Q: What does GGA-PBEsol give for LiCo$_{6}$Ge$_{6}$ (P6/mmm) (r2SCAN structure)?
A: The (ρ₀λ)_a, constant mean free path is 35.2 ×10⁻¹⁶ Ω m², the resistivity–mean free path product for transport along c, constant-λ approximation is 7.03 ×10⁻¹⁶ Ω m² and the ρ$_{0λ}$ from the directionally averaged conductivity in the constant-mean-free-path approximation is 15.1 ×10⁻¹⁶ Ω m².

Task: estimate the HSE result for interstitial H near the interface of amorphous Al2O3 on β-Ga2O3(-201) (0.0 Å into the β-Ga2O3 from interface 2, bonded to 1 O at charge +1, bonded to 1 Ga at charge -1, Fermi level at the VBM of β-Ga2O3, against H2 molecules) (remark: one site in one model; the H stays a proton, with its electrons on the stack's own atoms; not checked against measurements).
Answer: formation energy for a defect charge of 0 1.59 eV

Q: What does r2SCAN+rVV10 give for a freestanding (001)-oriented HfO$_{2}$ thin film 2 cation layers thick, cut from the ferroelectric orthorhombic Pca2_1 phase (polar axis c, in-plane lattice relaxed, with areas as cut, bare, faces named by its polarization as cut) (remark: not checked against measurements; the film left that phase as it relaxed, and what it became depends on the search)?
A: The avg. O bond length (O CN = 2, negative polar face) is 1.95 Å, the average Bader charge of 2-fold cation-coordinated oxygen at the negatively polarized surface is -1.22 e, the avg. O bond length (O CN = 4, negative polar face) is 2.21 Å and the average Bader charge of 4-fold cation-coordinated oxygen at the negatively polarized surface is -1.37 e.

Task: estimate the CCSD(T)//ωB97X-D3(BJ) result for the loss of Br⁻ from BBr$_{3}$(CO) on gas-phase electron attachment to leave neutral BBr$_{2}$(CO) (remark: not checked against measurements).
Answer: E$_{th}$ (thermochemical, 0 K) -0.47 eV

Q: What does RPBE//rev-vdW-DF2 give for the dissociation of adsorbed CH$_{3}$CH$_{2}$CHC into adsorbed CH$_{2}$CH$_{2}$CHC and H on Ir(211)?
A: The E$_{TS}$ − E$_{IS}$, with the adsorbed reactant as initial state is 0.55 eV.

Task: estimate the ωB97M-V without VV10//ωB97X-D3(BJ) result for gaseous ClO2 (name: chlorine dioxide).
Answer: magnitude of the dipole moment 1.93 D

Task: estimate the PBE0-D3(BJ)//ωB97X-D3(BJ) result for the polar dissociation of an isolated PH$_{2}$(OH) molecule to PH(OH)⁺ and H⁻ by electron impact (remark: not checked against measurements).
Answer: E$_{th}$ (thermochemical, 0 K) 10.99 eV

Q: What does rev-vdW-DF2//r2SCAN+rVV10 give for the reaction BuSH → SBu* + H* (by S-H scission, opening one of the surface's Si-O bonds; BuSH = butanethiol) on amorphous SiO$_{2}$ surface bearing 4.1 OH groups per nm² (1.45 nm² cell) (remark: not checked against measurements; one patch of a glass that a learned potential made; the slab has a lower form)?
A: The reaction energy from the separated reactants to the adsorbed products is -0.24 eV.

Q: What does transition-state theory on r2SCAN+rVV10 give for the reaction Ti-O + H2O → Ti-OH + H-O of one molecule with one Ti-O bond in a-TiO$_{2}$ (at one 2.02 Å bond picked as typical, with the attacked Ti bonded to 6 O, and the leaving O to 3 Ti at angles of 101° and 138° to the bond) (remark: not checked against measurements; a learned potential made the glass; other bonds change too; the search is unsure in glasses with a metal; includes the molecule's move from another atom, where it may react more easily; rough, as the saddle's unstable mode wasn't resolved; the attacked bond doesn't fully break; a higher saddle may lie on the way; no tunnelling or back reaction)?
A: The base-10 logarithm of the unimolecular rate constant in s⁻¹ for reaction of the pre-reactive complex at 400 °C is 9.4 and the base-10 logarithm of the unimolecular rate constant in s⁻¹ for reaction of the pre-reactive complex at 900 °C is 10.9.

Task: estimate the optB88-vdW//rev-vdW-DF2 result for the reaction MoO2(acac)2(g) + 1/3 HCOOH(g) → Mo(s) + 11/3 CH3CHO(g) + 3 CO(g) (acac: acetylacetonate) (remark: this method missed its lab check, putting depositions too far uphill).
Answer: electronic contribution to the reaction energy 6.75 eV, Gibbs free energy of reaction at 200 °C and 1 bar partial pressure of each gas 2.02 eV, Gibbs free energy of reaction at 300 °C and 1 bar partial pressure of each gas 1.13 eV and Gibbs free energy of reaction at 400 °C and 1 bar partial pressure of each gas 0.26 eV

Q: What does r²SCAN give for an In atom (bonded to 5 O; to 6 O without the defect; 3.88 Å from the defect) at an O vacancy holding one H (charge +1; as H on metal; the missing O was bonded to 3 Ga; nearest metals Ga at 1.7 Å, Ga at 2.7 Å, Zn at 3.2 Å, Ga at 3.3 Å and Zn at 3.5 Å) in amorphous multicomponent oxide with In, Ga and Zn cations in a mole ratio of 1:2:1 (remark: not checked against measurements; a learned potential made the glass; without the cell's charged background, about 0.2 eV higher per unit of positive charge; with the core hole its sign may differ)?
A: The initial-state In 1s core-level binding energy shift relative to the In average in the defect-free film is 0.08 eV and the initial-state ΔBE(In 1s) vs. the same atom without the defect is 0.16 eV.

Task: estimate the r2SCAN on r2SCAN+rVV10 geometries result for a surface Si atom (bonded to 4 Ni and Si, and to C of the adsorbate; 0.1 Å above the adsorbate-free surface's top heavy atom; one of 2 alike) beside reacted RuCp2 (rearranged) on pristine (010) facet of Pnma NiSi (smallest lattice constant b) (coverage 0.89 per nm²) (remark: the thin slab distorts; the surface is metastable, as it has a lower form; other products may be lower).
Answer: atoms-in-molecules (AIM) charge on Si in the ground state 0.95 e and Bader charge of Si with the core hole (hole charge included) 0.02 e

Task: estimate the r²SCAN result for a Zn atom (neighbours O at 1.93, 1.96, 2.02 and 2.24 Å; nearest metal Ga at 2.89 Å; 4.42 Å from the defect) at an O vacancy holding one H (charge 0; as H on metal; the missing O was bonded to 3 Ga; nearest metals Ga at 1.9 Å, Ga at 1.9 Å, Ga at 2.0 Å, Ga at 3.6 Å and Zn at 3.7 Å) in gallium zinc oxide (amorphous, 5 Ga per 1 Zn) (remark: not checked against measurements; a learned potential made the glass; the isotropic part lacks core polarization; this form is never the stable one in HSE06).
Answer: isotropic part of the ⁶⁷Zn hyperfine interaction 17.0 MHz, ⁶⁷Zn hyperfine tensor eigenvalue closest to zero 16.2 MHz, principal value of A(⁶⁷Zn) with the second-largest magnitude 16.3 MHz and largest-magnitude principal component of the zinc-67 hyperfine interaction 18.7 MHz

Q: What does scalar-relativistic ωB97M-V give for an isolated system of one neutral chromium atom and one neutral iron atom (lowest electronic state found, relative to the separate atoms) (remark: not checked against measurements)?
A: The interaction energy at a separation of 1.1 Å is 30.04 eV, the interaction energy at a separation of 1.2 Å is 16.34 eV, the interaction energy at a separation of 1.3 Å is 8.954 eV, the interaction energy at a separation of 1.4 Å is 5.258 eV, the interaction energy at a separation of 1.5 Å is 3.585 eV and the interaction energy at a separation of 1.6 Å is 2.746 eV.

Task: estimate the ωB97X-D3(BJ) result for the gas-phase ligand exchange IrF6 + SiH(CH3)3 → IrHF5 + SiF(CH3)3.
Answer: reacting Ir-F bond length in reactant 1 1.83 Å, Ir-F Mayer BO (reacting bond, reactant 1) 0.96, Hirshfeld charge q_Ir in reactant 1 0.87 e, Si–H interatomic distance for the bond undergoing reaction in the second reactant 1.49 Å, Mayer bond order of the second reactant's reacting silicon–hydrogen bond 0.94 and Hirshfeld charge at the Si center of the second reactant 0.36 e

Q: What does r2SCAN on HSE06 geometries give for the nitrogen–hydrogen complex (N$_{\mathrm{O}}$–H$_{\mathrm{i}}$) in hafnon (hafnium orthosilicate) (charge -1, spin 1/2, about C1 symmetry, nucleus: N with 1 H at 1.03 Å, 1 Si at 1.70 Å and 2 Hf at 2.18 to 2.28 Å, part of the defect, 3.86 Å from the atom with the most spin) (remark: this charge is never the stable one; in a test radical the isotropic part was over 25% off the all-electron value)?
A: The isotropic part of the nitrogen-14 hyperfine tensor is -0.23 MHz and the b(¹⁴N) in A∥ = a + 2b is 0.06 MHz.